Calculated properties

Formula & Functional & Remark & Enthalpy change of the reaction at 298 K [kJ/mol] \\
\hline
gas-phase ligand exchange Ir(EtCp)(CO)2 + AlH3 → IrH(CO)2 + AlH2(EtCp) & PBE0-D3(BJ)//ωB97X-D3(BJ) & not checked against measurements & 109.1 \\
ligand redistribution TaF$_{5}$(g) + SiCl(CH$_{3}$)$_{3}$(g) → TaClF$_{4}$(g) + SiF(CH$_{3}$)$_{3}$(g) & PW6B95-D3(BJ)//ωB97X-D3(BJ) & not checked against measurements & -11.9 \\